Crystal; Space group; System; Theory; Remark; Result
monoclinic HfO2; P21/c; S on O's site next to Sr on Hf's site, charge -1, spin 1/2, on the O site with 3 Hf at a mean 2.08 Å, about C1 symmetry, nucleus: S with 2 O at 2.33 to 2.56 Å, 3 Hf at 2.44 to 2.73 Å and 1 Sr at 2.92 Å, part of the defect and with the most spin; PBEsol on HSE06 geometries; this charge is never the stable one; "³³S quadrupolar coupling constant C_Q -27.1 MHz; Voronoi spin population of the atom 0.520 electrons"
diamond-cubic Ge; Fd-3m; S on Ge's site next to a vacancy of Ge, at the measured lattice, charge -1, spin 1/2, about Cs symmetry, nucleus: S with 3 Ge at 2.41 Å, part of the defect, 3.84 Å from the atom with the most spin; PBEsol on HSE06 geometries; "probably depends on the cell's size; sensitive to the k-mesh"; "³³S quadrupolar coupling constant C_Q 23.2 MHz; Voronoi spin population of the atom 0.006 electrons"
low quartz (SiO2); -; magnesium–sulfur complex (Mg_Si–S_O), charge -1, spin 1/2, about C1 symmetry, nucleus: S with 1 Si at 2.08 Å and 1 Mg at 2.53 Å, part of the defect and with the most spin; r2SCAN on HSE06 geometries; the sign means little, as η is near 1; ³³S quadrupolar coupling constant C_Q -35.3 MHz
Si; -; sulfur–tellurium complex (S_Si–Te_Si), charge +1, spin 1/2, about Cs symmetry, nucleus: S with 3 Si at 2.29 to 2.31 Å, part of the defect, 2.31 Å from the atom with the most spin; hybrid DFT (HSE06); "probably depends on the cell's size; sensitive to the k-mesh"; "³³S quadrupolar coupling constant C_Q 31.0 MHz; asymmetry parameter η 0.01; Voronoi spin population of the atom 0.028 electrons; s-projected spin magnetization within the atom's PAW sphere 0.026 electrons; spin-up minus spin-down p occupation in the atom's PAW sphere -0.007 electrons; d-orbital spin population in the atom's PAW sphere 0.003 electrons"
diamond (C); -; sulfur–sulfur complex (S_C–S_C), charge +1, spin 1/2, about C2h symmetry, nucleus: S with 3 C at 1.67 to 1.73 Å and 1 S at 1.70 Å, part of the defect and with the most spin, mean of 2 alike; r2SCAN on HSE06 geometries; -; "³³S quadrupolar coupling constant C_Q 11.1 MHz; Voronoi spin population of the atom 0.208 electrons"
monoclinic ZrO2; -; oxygen-site sulfur (S_O), charge +1, spin 1/2, on the O site with 3 Zr at a mean 2.09 Å, about C1 symmetry, nucleus: S with 2 O at 2.34 to 2.60 Å and 4 Zr at 2.45 to 2.94 Å, part of the defect and with the most spin; PBEsol on HSE06 geometries; this charge is never the stable one; "³³S quadrupolar coupling constant C_Q -28.6 MHz; Voronoi spin population of the atom 0.492 electrons"